amorphous InGaZnO<sub>4</sub>, O atom (neighbours Ga at 1.82 Å (which has 5 O), Zn at 1.94 Å (4 O), In at 2.09 Å (5 O); 2.69 Å from the defect) at an O vacancy holding one H (charge -1; as H on metal; the missing O was bonded to 2 In and 2 Zn; nearest metals Zn at 1.6 Å, Zn at 2.2 Å, In at 2.3 Å, In at 2.6 Å and Zn at 3.1 Å); r2SCAN meta-GGA (remark: not checked against measurements; a learned potential made the glass; it may ionize in a larger cell; metals trap two of the electrons, and in HSE06 such forms are almost never as stable as charge +1; includes a lasting rearrangement of the glass; without the cell's charged background, about 0.2 eV higher per unit of positive charge; with the core hole its sign may differ); initial-state chemical shift of the O 1s binding energy from its mean in the defect-free film -0.52 eV; defect-induced initial-state shift in the O 1s binding energy of the same atom -0.85 eV